First-principles data

With vdW-DF2, we obtain for C₂SiTi (space group P4̄m2, No. 115) a calculated energy band gap of 0.49 eV. With LDA+SOC, we obtain for Au₄CaIn₂ (space group I4/mmm, No. 139) a calculated energy band gap of 0.00 eV. With hybrid DFT (HSE06), we obtain for LiMoO₄Rb (space group P31c, No. 159) (biaxial ε∥ = +1%, (0001) plane) a calculated energy band gap of 6.20 eV. With rSCAN, we obtain for As₂In₂SSeZn₂ (space group Pm, No. 6) (applied [100]–[010] shear of +3.38%) a calculated energy band gap of 0.46 eV.